formula	case	theory	remark	result
Si dangling bond (backed by three Si) near the interface of HfO2/nitrided SiO2 on Si(001)	1.1 Å deep in Si, interface 1, top SiO2/Si(001) interface	TASK	one site in one model; the same calculation in HSE06 failed its lab check	Hubbard U of the defect level, U_eff, with q = 0 as the middle charge state 0.29 eV
interstitial H near the interface of amorphous Al2O3 on amorphous In3GaZn2O8	0.5 Å into the amorphous In3GaZn2O8 from interface 1, bonded to 1 O at charge +1, bonded to 1 In + 1 Zn at charge -1	TASK	one site in one model; its depth differs with its charge; the same calculation in HSE06 missed its lab check	Hubbard U of the defect level, U_eff, with q = 0 as the middle charge state -3.89 eV
O2 interstitial in melt-quenched amorphous InGaZnO4 (quench rate: 3 K/ps)	in the configuration beside a void that for defect charge 0 is triplet-state O2, one oxygen atom having a 2.58 Å bond to indium and the other no bond to a metal	HSE06 (relaxed in HSE06)	a learned potential made the glass; not checked against measurements, and a related check on crystals missed; one site in one model	effective Hubbard correlation energy U of the defect 0.29 eV
nitrogen substituting for oxygen in amorphous indium gallium zinc oxide (In:Ga:Zn = 5:1:3)	at the oxygen site bound to zinc at 1.91 and 1.98 Å and to indium at 2.16 and 2.23 Å prior to defect formation	HISS	a learned potential made the glass; not checked against measurements, and a related check on crystals missed; a single hole may be bound too weakly; one site in one model	effective Hubbard correlation energy U of the defect -0.85 eV
interstitial oxygen in amorphous indium gallium oxide (In:Ga = 1:5)	at a site where it rests at charge 0 as a peroxide ion, with O bonded to Ga at 1.96 Å, Ga at 1.98 Å, and O bonded to In at 2.06 Å, In at 2.26 Å	HSE06 (relaxed in HSE06)	a learned potential made the glass; not checked against measurements, and a related check on crystals missed; one site in one model	effective Hubbard correlation energy U of the defect -0.84 eV
interstitial O in amorphous Ga-Zn oxide (Ga:Zn = 1:1)	at a site where it rests at charge 0 as a peroxide ion, with O bonded to Zn at 1.99 Å, Ga at 2.01 Å, and O bonded to Ga at 1.89 Å	r2SCAN meta-GGA	a learned potential made the glass; not checked against measurements, and a related check on crystals missed; a single hole may be bound too weakly; one site in one model; includes a lasting rearrangement of the glass	effective Hubbard correlation energy U of the defect -0.14 eV
O vacancy near the interface of SiO2 on the polar faces of 4H-SiC	3.8 Å inside the a-SiO2 layer, measured from interface 2 with the C-face (000-1) of 4H-SiC, site bonded to 2 Si atoms	r2SCAN meta-GGA	one site in one model; the same calculation in HSE06 missed its lab check	Hubbard U of the defect level, U_eff, with q = +1 as the middle charge state -1.22 eV
N on O's site in amorphous In-Ga oxide (In:Ga = 1:1)	at an O site originally bonded to Ga at 1.81 Å, In at 2.05 Å, In at 2.21 Å	HSE06 hybrid DFT	a learned potential made the glass; not checked against measurements, and a related check on crystals missed; a single hole may be bound too weakly; one site in one model	effective Hubbard correlation energy U of the defect -0.22 eV
O interstitial in 4:2:3 (In:Ga:Zn) amorphous In-Ga-Zn oxide	at a site where it rests at charge 0 as a peroxide ion, with O bonded to Ga at 1.96 Å, Zn at 2.07 Å, and O bonded to Zn at 2.19 Å, In at 2.29 Å, In at 2.37 Å	r2SCAN meta-GGA	a learned potential made the glass; not checked against measurements, and a related check on crystals missed; a single hole may be bound too weakly; one site in one model	effective Hubbard correlation energy U of the defect -0.35 eV
O vacancy near the amorphous HfO2/amorphous Al2O3 interface	mixed Al/Hf coordination (1 Al, 3 Hf), 0.5 Å inside a-HfO2 from interface 2	TASK	one site in one model; not converged with the cell's size; the same calculation in HSE06 missed its lab check	Hubbard U of the defect level, U_eff, with q = -1 as the middle charge state -0.53 eV
Si dangling bond (backed by three Si) near the interface of SiO2 on Si(001) under 1.5% biaxial tension	0.9 Å on the silicon side of interface no. 2	TASK	one site in one model; the same calculation in HSE06 failed its lab check	Hubbard U of the defect level, U_eff, with q = 0 as the middle charge state 1.20 eV
nitrogen substituting for oxygen in amorphous indium gallium zinc oxide (In:Ga:Zn = 2:3:1)	O site originally coordinated by Ga (1.83 Å) and two In (2.01 and 2.33 Å)	HSE06 (relaxed in HSE06)	a learned potential made the glass; not checked against measurements, and a related check on crystals missed; one site in one model	effective Hubbard correlation energy U of the defect 0.26 eV
As vacancy near the interface of Al2O3 on cation-terminated In0.5Ga0.5As(001)	1.9 Å deep in In0.5Ga0.5As from its bottom cation-terminated (001) interface with Al2O3 (interface 2), site with 2 Ga and 2 In nearest neighbors	TASK	one site in one model; includes a wider rearrangement of the stack; the defect moves or rebonds away from this site; the same calculation in HSE06 missed its lab check	Hubbard U of the defect level, U_eff, with q = +2 as the middle charge state -0.56 eV; Hubbard U of the defect level, U_eff, with q = +1 as the middle charge state 0.92 eV
nitrogen substituting for oxygen in amorphous indium gallium zinc oxide (In:Ga:Zn = 2:1:3)	O site with initial bond lengths O–In = 2.10, 2.10, 2.26 Å and O–Zn = 2.17 Å	r2SCAN meta-GGA	a learned potential made the glass; not checked against measurements, and a related check on crystals missed; a single hole may be bound too weakly; one site in one model	effective Hubbard correlation energy U of the defect 0.27 eV
molecular O2 interstitial defect in amorphous GaZnO (Ga/Zn = 2/1)	cavity-adjacent position occupied in the 0 charge state by spin-triplet O2, with a 2.49 Å Zn–O bond and the second O uncoordinated by metal	HSE06 hybrid DFT	a learned potential made the glass; not checked against measurements, and a related check on crystals missed; one site in one model	effective Hubbard correlation energy U of the defect 0.24 eV
Si on Hf's site near the interface of amorphous HfO2 on amorphous InGaZnO4	2.5 Å into the amorphous HfO2 from interface 2, at a site bonded to 6 O	HSE06 hybrid DFT	one site in one model; includes a wider rearrangement of the stack; this method missed its lab check	Hubbard U of the defect level, U_eff, with q = +1 as the middle charge state -1.12 eV
nitrogen substituting for oxygen in amorphous indium gallium zinc oxide (In:Ga:Zn = 1:3:2)	at the oxygen site bound to gallium at 1.82 and 1.88 Å and to zinc at 1.94 Å before defect formation	DD-PBE0	a learned potential made the glass; not checked against measurements, and a related check on crystals missed; a single hole may be bound too weakly; one site in one model	effective Hubbard correlation energy U of the defect 0.39 eV
interstitial O2 molecule in amorphous In-Ga-Zn oxide (In:Ga:Zn = 1:1:4)	cavity-adjacent position occupied in the 0 charge state by spin-triplet O2, with a 2.30 Å Zn–O bond and the second O uncoordinated by metal	HSE06 (relaxed in HSE06)	a learned potential made the glass; not checked against measurements, and a related check on crystals missed; one site in one model; includes a lasting rearrangement of the glass	effective Hubbard correlation energy U of the defect 0.26 eV
O interstitial in 2:1:2 (In:Ga:Zn) amorphous In-Ga-Zn oxide	at a site where it rests at charge 0 as a peroxide ion, with O bonded to Ga at 1.88 Å, Zn at 2.01 Å, and O bonded to In at 2.12 Å, Zn at 2.16 Å, In at 2.50 Å	r2SCAN meta-GGA	a learned potential made the glass; not checked against measurements, and a related check on crystals missed; a single hole may be bound too weakly; one site in one model	effective Hubbard correlation energy U of the defect -0.36 eV
interstitial oxygen in amorphous indium zinc oxide (In:Zn = 5:1)	site with a peroxide configuration at q = 0, O–Zn and O–In bonds of 1.95 and 2.36 Å on one O and 2.12 and 2.15 Å on the other, respectively	HISS	a learned potential made the glass; not checked against measurements, and a related check on crystals missed; a single hole may be bound too weakly; one site in one model	effective Hubbard correlation energy U of the defect -1.59 eV
O vacancy near the amorphous HfO2/amorphous InGa3Zn2O8 interface	distance to interface 2 = 5.5 Å, in a-HfO2, Hf coordination number 4	TASK	one site in one model; a nearby site is lower; a lower state of another sort isn't counted; a lower structure may be missing; the same calculation in HSE06 missed its lab check	Hubbard U of the defect level, U_eff, with q = +1 as the middle charge state 0.58 eV
an interstitial O2 molecule in amorphous In-Ga-Zn oxide (In:Ga:Zn = 3:1:2)	at a site beside a void where it rests at charge 0 as a triplet O2 molecule, with O bonded to no metal, and O bonded to no metal	DD-PBE0	a learned potential made the glass; not checked against measurements, and a related check on crystals missed; one site in one model; includes a lasting rearrangement of the glass	effective Hubbard correlation energy U of the defect 0.96 eV
interstitial oxygen in amorphous indium zinc oxide (In:Zn = 1:2)	where at net charge 0 the defect is a peroxide dumbbell, its two O ends bound to Zn at 2.04/2.05/2.11 Å and 2.01/2.02 Å respectively	HSE06 hybrid DFT	a learned potential made the glass; not checked against measurements, and a related check on crystals missed; a single hole may be bound too weakly; one site in one model	effective Hubbard correlation energy U of the defect -0.79 eV
N-for-O substitution in amorphous In-Ga oxide with 1 In to every 2 Ga	O site originally coordinated by Ga (1.82 Å) and two In (2.10 and 2.21 Å)	HISS	a learned potential made the glass; not checked against measurements, and a related check on crystals missed; a single hole may be bound too weakly; one site in one model	effective Hubbard correlation energy U of the defect 1.01 eV